Computed values

lone copper adatom on monolayer WS₂; r2SCAN+rVV10; distance to the closest S atom at the energetically most favorable site: 2.25 Å; height above the topmost atom of the clean surface at the most stable adsorption site: 1.29 Å; Bader charge at the most stable site: 0.36 e; magnitude of the adatom's Hirshfeld magnetic moment (spin only) at the lowest-energy site: 0.38 μB